{"compound": "Br3CsIn", "space_group": "No. 44", "system": "(001) plane strained biaxially by -4.5%, remaining dimensions unchanged", "method": "r2SCAN", "E(ε) − E(0) [meV per atom]": 14.93, "direction-averaged in-plane stress σ_ip (positive for tension) [GPa]": -1.379}
{"compound": "Br6Li2Th", "space_group": "No. 162", "method": "optB88-vdW", "formation energy [eV per atom]": -2.0}